Calculated properties

BiLaO₂Te (I4mm) / r²SCAN shifted to the HSE06 gap+SOC / refractive index at long wavelengths 3.15 / electronic permittivity 9.90 / refractive index at 589 nm 3.42 / birefringence at long wavelengths 0.358 / birefringence at 589 nm 0.073 / onset of direct absorption at 1 per μm 1.23 eV